monoclinic hafnia in No. 14, vacancy–Li complex (Vac_{Hf}–Li_{i}) by DFT-HSE06 -> metastable ε(-/2-) − Ev 2.04 eV, metastable Ec − ε(-/2-) 3.65 eV